Formula	Case	Method	Remark	¹²¹Sb nuclear quadrupole coupling constant [MHz]	Site spin magnetisation (Voronoi-cell integration) [electrons]
silicon	N<sub>i</sub>-Sb<sub>Si</sub>, charge +1, spin 1/2, about Cs symmetry, nucleus: Sb with 4 Si at 2.57 to 2.67 Å, part of the defect, 3.32 Å from the atom with the most spin	PBEsol on HSE06 geometries	sensitive to the k-mesh	-135	0.041